Computed values

compound; symmetry; method; result
ZrCu2Be3; Cmmm; r2SCAN meta-GGA; magnetic moment per atom 0.00 μB per atom
Sc₂VGaC₂; P6̄m2; r2SCAN meta-GGA; ΔH_f -0.57 eV/atom